Calculated properties

orthorhombic CoCuPt8 (Cmmm, orthorhombic) by MACE-MPA-0 (machine-learned potential) -> shear modulus (Hill average) 68.18 GPa, Young's modulus (Hill average) 186.9 GPa, highest zone-centre vibration of the computed cell 210.3 cm⁻¹, energy of mixing from CoPt4 and CuPt4 in the I4/mmm structure 17.80 meV/atom, Poisson's ratio (Hill average) 0.371, longitudinal speed of sound in a polycrystal 4.212 km/s